Simulation summary

LDA predicts that V₂LiO₄ spinel has a net magnetic moment μ of 0.3 μB/atom.
PBE predicts that CrPbO₂ (P4/mmm) has a net magnetic moment μ of 0.0 μB/atom.
HSE06+D3(BJ)-ATM predicts that Nb2TiMoO8 (Cm) (remark: not the ground state) has a net magnetic moment μ of 0.2 μB/atom.
PBEsol predicts that GaZn₂Tb (Fm-3m) has a net magnetic moment μ of 1.4 μB/atom.